First-principles data

We ran r2SCAN+rVV10 on the tetragonal polymorph of ZrO2 (P42/nmc) with 3.12% of its cation sites taken by Si and 3.12% by Ti (stress-free, one quasi-random Zr30SiTiO64 cell) and found that its Z*(Si), mean is 3.88 e, its Z*(Zr), mean is 5.43 e, its Z*(Ti), mean is 5.21 e and its Z*(O), mean is -2.69 e.